HSE06 gives a nearest-neighbor Na_Mg–Na_Mg pair in rock salt MgO (charge-state-specific ground-state geometry) (remark: the pair may not be bound; not checked against measurements) a change in charged-state formation energy at EF = VBM, q = -2, hydrostatic ΔV/V = -1.5% of 198 meV, a change in charged-state formation energy at EF = VBM, q = -2, hydrostatic ΔV/V = +1.5% of -197 meV, a strain-induced change in formation energy of the defect in charge state -2 with the Fermi level at the valence band maximum, most favourable orientation, (001) biaxial strain of -2% of 254 meV, a strain-induced change in formation energy of the defect in charge state -2 with the Fermi level at the valence band maximum, most favourable orientation, (001) biaxial strain of +2% of -421 meV, a strain-induced shift in formation energy for the lowest-energy defect orientation, uniaxial stress along [110], -1% strain, q = -2, EF = E_VBM of 12 meV and a strain-induced shift in formation energy for the lowest-energy defect orientation, uniaxial stress along [110], +1% strain, q = -2, EF = E_VBM of -190 meV.

HSE06 gives a nearest-neighbor B_Si–Ge_Si pair in β-Si3N4 (charge-state-specific ground-state geometry) (remark: the supercell may bias an open shell's anisotropy; not checked against measurements) a ΔEf (q = 0) at a hydrostatic volume change ΔV/V0 = -1.5% of -69 meV, a ΔEf (q = 0) at a hydrostatic volume change ΔV/V0 = +1.5% of 62 meV, a ΔE_form (-2% biaxial strain, (001) plane, q = 0) of -59 meV, a ΔE_form (+2% biaxial strain, (001) plane, q = 0) of -26 meV, a change in defect formation energy at -1% strain under uniaxial stress along [100] for charge state 0, most favorable orientation of -17 meV and a change in defect formation energy at +1% strain under uniaxial stress along [100] for charge state 0, most favorable orientation of -11 meV.

HSE06 gives a nearest-neighbor B_Ga–Zn_Ga pair in wurtzite GaN (charge-state-specific ground-state geometry) (remark: not checked against measurements) a change in charged-state formation energy at EF = VBM, q = -1, hydrostatic ΔV/V = -1.5% of -220 meV, a change in charged-state formation energy at EF = VBM, q = -1, hydrostatic ΔV/V = +1.5% of 208 meV, a formation energy at -2% (001) biaxial strain relative to the unstrained crystal, charge state -1, Fermi level at the valence band maximum of -531 meV, a formation energy at +2% (001) biaxial strain relative to the unstrained crystal, charge state -1, Fermi level at the valence band maximum of 312 meV, a strain-induced shift in formation energy for the lowest-energy defect orientation, uniaxial stress along [100], -1% strain, q = -1, EF = E_VBM of -132 meV and a strain-induced shift in formation energy for the lowest-energy defect orientation, uniaxial stress along [100], +1% strain, q = -1, EF = E_VBM of 32 meV.

HSE06 gives Y_Ga in zinc blende GaAs (charge-state-specific ground-state geometry) a ΔEf (q = 0) at a hydrostatic volume change ΔV/V0 = -1.5% of 143 meV, a ΔEf (q = 0) at a hydrostatic volume change ΔV/V0 = +1.5% of -138 meV, a ΔE_form (-2% biaxial strain, (001) plane, q = 0) of 201 meV, a ΔE_form (+2% biaxial strain, (001) plane, q = 0) of -227 meV, a ΔEf (q = 0) at -1% strain under uniaxial stress along [110] of 49 meV and a ΔEf (q = 0) at +1% strain under uniaxial stress along [110] of -56 meV.

HSE06 predicts that a nearest-neighbor Ba_Hf–Ta_Hf pair in baddeleyite-type HfO2 (charge-state-specific ground-state geometry) (remark: the supercell may bias an open shell's anisotropy; not checked against measurements) has a change in charged-state formation energy at EF = VBM, q = -2, hydrostatic ΔV/V = -1.5% of 340 meV, a change in charged-state formation energy at EF = VBM, q = -2, hydrostatic ΔV/V = +1.5% of -339 meV, a formation energy at -2% (001) biaxial strain relative to the unstrained crystal, charge state -2, Fermi level at the valence band maximum of 861 meV, a formation energy at +2% (001) biaxial strain relative to the unstrained crystal, charge state -2, Fermi level at the valence band maximum of -780 meV, a strain-induced shift in formation energy for charge state q = -2 with EF at the valence band maximum, uniaxial stress along [100], ε = -1% of 183 meV and a strain-induced shift in formation energy for charge state q = -2 with EF at the valence band maximum, uniaxial stress along [100], ε = +1% of -194 meV.

HSE06 predicts that a nearest-neighbor C_Si–Sc_Si pair in 4H-SiC (P6_3mc, #186) (charge-state-specific ground-state geometry) (remark: not checked against measurements) has a change in charged-state formation energy at EF = VBM, q = -1, hydrostatic ΔV/V = -1.5% of -12 meV, a change in charged-state formation energy at EF = VBM, q = -1, hydrostatic ΔV/V = +1.5% of 8 meV, a formation energy at -2% (001) biaxial strain relative to the unstrained crystal, charge state -1, Fermi level at the valence band maximum of -15 meV, a formation energy at +2% (001) biaxial strain relative to the unstrained crystal, charge state -1, Fermi level at the valence band maximum of -235 meV, a strain-induced shift in formation energy for the lowest-energy defect orientation, uniaxial stress along [100], -1% strain, q = -1, EF = E_VBM of -76 meV and a strain-induced shift in formation energy for the lowest-energy defect orientation, uniaxial stress along [100], +1% strain, q = -1, EF = E_VBM of -99 meV.

HSE06 predicts that Rh on Ge's site in diamond-cubic Ge (Fd-3m) (in its lowest form at each charge) has a ΔEf (q = 0) at a hydrostatic volume change ΔV/V0 = -1.5% of -31 meV, a ΔEf (q = 0) at a hydrostatic volume change ΔV/V0 = +1.5% of 29 meV, a formation energy shift for q = 0 under -2% in-plane biaxial strain on (001), energetically preferred orientation of -190 meV, a formation energy shift for q = 0 under +2% in-plane biaxial strain on (001), energetically preferred orientation of -31 meV, a change in defect formation energy at -1% strain under uniaxial stress along [110] for charge state 0, most favorable orientation of -42 meV and a change in defect formation energy at +1% strain under uniaxial stress along [110] for charge state 0, most favorable orientation of -49 meV.

HSE06 predicts that C_i in sapphire (Al2O3) (charge-state-specific ground-state geometry) (remark: a doubtful state; the supercell may bias an open shell's anisotropy; not checked against measurements) has a change in charged-state formation energy at EF = VBM, q = -1, hydrostatic ΔV/V = -1.5% of 306 meV, a change in charged-state formation energy at EF = VBM, q = -1, hydrostatic ΔV/V = +1.5% of -312 meV, a formation energy at -2% (001) biaxial strain relative to the unstrained crystal, charge state -1, Fermi level at the valence band maximum of 709 meV, a formation energy at +2% (001) biaxial strain relative to the unstrained crystal, charge state -1, Fermi level at the valence band maximum of -1001 meV, a strain-induced shift in formation energy for the lowest-energy defect orientation, uniaxial stress along [100], -1% strain, q = -1, EF = E_VBM of 70 meV and a strain-induced shift in formation energy for the lowest-energy defect orientation, uniaxial stress along [100], +1% strain, q = -1, EF = E_VBM of -227 meV.

HSE06 gives a nearest-neighbor Be_B–V_B pair in c-BN (charge-state-specific ground-state geometry) (remark: the pair may not be bound; not checked against measurements) a change in charged-state formation energy at EF = VBM, q = -1, hydrostatic ΔV/V = -1.5% of 150 meV, a change in charged-state formation energy at EF = VBM, q = -1, hydrostatic ΔV/V = +1.5% of -161 meV, a strain-induced change in formation energy of the defect in charge state -1 with the Fermi level at the valence band maximum, most favourable orientation, (001) biaxial strain of -2% of 104 meV, a strain-induced change in formation energy of the defect in charge state -1 with the Fermi level at the valence band maximum, most favourable orientation, (001) biaxial strain of +2% of -592 meV, a strain-induced shift in formation energy for the lowest-energy defect orientation, uniaxial stress along [110], -1% strain, q = -1, EF = E_VBM of -8 meV and a strain-induced shift in formation energy for the lowest-energy defect orientation, uniaxial stress along [110], +1% strain, q = -1, EF = E_VBM of -144 meV.

HSE06 predicts that a nearest-neighbor Ca_La–N_O pair in rhombohedral perovskite LaAlO3 (charge-state-specific ground-state geometry) (remark: rough, as the host's stress is far from linear; not checked against measurements) has a change in charged-state formation energy at EF = VBM, q = +2, hydrostatic ΔV/V = -1.5% of 126 meV, a change in charged-state formation energy at EF = VBM, q = +2, hydrostatic ΔV/V = +1.5% of -136 meV, a formation energy at +2% (001) biaxial strain relative to the unstrained crystal, charge state +2, Fermi level at the valence band maximum of -260 meV and a strain-induced shift in formation energy for the lowest-energy defect orientation, uniaxial stress along [100], -1% strain, q = +2, EF = E_VBM of 119 meV.

HSE06 predicts that a nearest-neighbor S_N–Ti_Al pair in wurtzite AlN (charge-state-specific ground-state geometry) (remark: not checked against measurements) has a change in charged-state formation energy at EF = VBM, q = +1, hydrostatic ΔV/V = -1.5% of 317 meV, a change in charged-state formation energy at EF = VBM, q = +1, hydrostatic ΔV/V = +1.5% of -308 meV, a formation energy at -2% (001) biaxial strain relative to the unstrained crystal, charge state +1, Fermi level at the valence band maximum of 609 meV, a formation energy at +2% (001) biaxial strain relative to the unstrained crystal, charge state +1, Fermi level at the valence band maximum of -570 meV, a strain-induced shift in formation energy for the lowest-energy defect orientation, uniaxial stress along [100], -1% strain, q = +1, EF = E_VBM of 87 meV and a strain-induced shift in formation energy for the lowest-energy defect orientation, uniaxial stress along [100], +1% strain, q = +1, EF = E_VBM of -115 meV.

HSE06 predicts that a nearest-neighbor Al_Si–Si_Hf pair in HfSiO4 (I4_1/amd, #141) (charge-state-specific ground-state geometry) (remark: the pair may not be bound; not checked against measurements) has a change in charged-state formation energy at EF = VBM, q = -3, hydrostatic ΔV/V = -1.5% of 363 meV, a change in charged-state formation energy at EF = VBM, q = -3, hydrostatic ΔV/V = +1.5% of -387 meV, a formation energy at -2% (001) biaxial strain relative to the unstrained crystal, charge state -3, Fermi level at the valence band maximum of 434 meV, a formation energy at +2% (001) biaxial strain relative to the unstrained crystal, charge state -3, Fermi level at the valence band maximum of -562 meV, a strain-induced shift in formation energy for the lowest-energy defect orientation, uniaxial stress along [100], -1% strain, q = -3, EF = E_VBM of 104 meV and a strain-induced shift in formation energy for the lowest-energy defect orientation, uniaxial stress along [100], +1% strain, q = -3, EF = E_VBM of -130 meV.